La₂YAlO₆ [P4/mmm] | PBEsol | volume per atom 13 Å³ per atom